First-principles data

r²SCAN+rVV10 gives SnSeS (P63mc, hexagonal) a mean Bader basin volume (Sn) of 15.6 Å³, a mean Bader basin volume (Se) of 30.3 Å³ and a mean Bader basin volume (S) of 28.0 Å³.
r²SCAN+rVV10 gives C2H9N4O5P (P-1, triclinic) a mean Bader basin volume (C) of 4.1 Å³, a mean Bader basin volume (H) of 2.3 Å³, a mean Bader basin volume (P) of 2.9 Å³, a mean Bader basin volume (O) of 17.6 Å³ and a mean Bader basin volume (N) of 16.0 Å³.
r²SCAN+U predicts that NH4VP2O7 (P21/c, monoclinic) has a mean Bader basin volume (N) of 14.9 Å³, a mean Bader basin volume (H) of 2.5 Å³, a mean Bader basin volume (V) of 8.0 Å³, a mean Bader basin volume (P) of 2.8 Å³ and a mean Bader basin volume (O) of 15.5 Å³.
DFT-r2SCAN predicts that V2TaZrGe2 (P4mm, tetragonal) has a mean Bader basin volume (Zr) of 14.2 Å³, a mean Bader basin volume (Ta) of 17.7 Å³, a mean Bader basin volume (V) of 11.9 Å³ and a mean Bader basin volume (Ge) of 20.1 Å³.
r²SCAN+U gives WCr2CuO8 (Cmmm, orthorhombic) a mean Bader basin volume (Cu) of 8.4 Å³, a mean Bader basin volume (Cr) of 7.0 Å³, a mean Bader basin volume (W) of 8.4 Å³ and a mean Bader basin volume (O) of 11.5 Å³.
r²SCAN+rVV10 gives SnGeTe2 (R3m) a mean Bader basin volume (Sn) of 30.2 Å³, a mean Bader basin volume (Ge) of 21.2 Å³ and a mean Bader basin volume (Te) of 36.7 Å³.
DFT-r2SCAN gives Pt2La2Ge (Immm, orthorhombic) a mean Bader basin volume (La) of 21.4 Å³, a mean Bader basin volume (Pt) of 23.9 Å³ and a mean Bader basin volume (Ge) of 23.0 Å³.
DFT-r2SCAN gives Al6Sr2Ba (P6/mmm, hexagonal) a mean Bader basin volume (Ba) of 29.7 Å³, a mean Bader basin volume (Sr) of 22.4 Å³ and a mean Bader basin volume (Al) of 31.8 Å³.